Computed values

r2SCAN gives cubic rubidium hexafluorosilicate a calculated band gap of 8.32 eV. B3PW91 predicts that stannite-type Ag2ZnGeSe4 has a volume of 25.3 Å³/atom. HSE06 gives BaW2Se6 [C2/m] a formation energy of -0.70 eV/atom. r2SCAN gives Ba3SSe2 [Immm] (remark: doubtful) a mean electron effective mass of 0.43 m_e. PBEsol predicts that AuFeO2 [R-3m] (remark: doubtful: it relaxed to a cell whose proportions differ from the given one's by over 8%) has a volume of 10.9 Å³/atom. HSE06 gives Pd3TeSe [R3] a volume of 20.0 Å³/atom. LDA predicts that NiPd3In8 [Pm-3m] (remark: doubtful) has a density of states within about 0.4 eV of the Fermi level of 0.347 states/eV per atom. optPBE-vdW gives TeSe2 [C2] (-1.6% uniaxial strain along [010]) (remark: doubtful: it relaxed to a cell whose proportions differ from the given one's by over 8%) a volume of 29.7 Å³/atom. vdW-DF3-opt2 predicts that In2GaN3 [Imm2] has a calculated band gap of 0.00 eV. r²SCAN+D3(BJ) predicts that KRb2BiF6 [R3] (remark: doubtful: it includes the strain energy of another functional's geometry) has an energy of mixing from Rb3BiF6 and K3BiF6 in the R3 structure of 3.809 meV/atom. TPSS gives Sr2Ca2Mg2AsP3 [Cm] (+1.5% shear strain between [001] and [010]) a calculated smallest direct gap of 1.435 eV. PET-OMat-S+D3(BJ) (machine-learned potential) gives Sr2SnI6 [C2/m] a formation energy of -1.62 eV/atom. SCAN0 predicts that WAlO4 [C2/m] (+1.5% shear strain between [100] and [010]) has a calculated smallest direct gap of 3.387 eV. PBEsol gives M-type lutetium tantalate a bulk modulus of 173 GPa. r2SCAN predicts that MnPd2Pb [Fm-3m] (+2.4% biaxial strain in the (001) plane, other dimensions held) has a net magnetic moment of 1.15 μB/atom. evGW0@r²SCAN gives AlVO4 (aluminum vanadate) [Cmcm] a calculated band gap of 6.12 eV.